First-principles data

At the LAK on r2SCAN geometries level, an O atom (bonded to 1 Ga and 2 Zn; to 2 Ga and 2 Zn without the defect; 3.96 Å from the defect) at interstitial H (charge -1; as H on metal; nearest metals Zn at 1.7 Å, Zn at 1.8 Å, In at 2.2 Å, Zn at 2.5 Å and In at 3.2 Å) in non-crystalline InGaZnO₄ (remark: such values missed their lab check; a learned potential made the glass; usually not the lowest form at this charge) shows a quadrupole coupling C_Q of ¹⁷O of -3.32 MHz.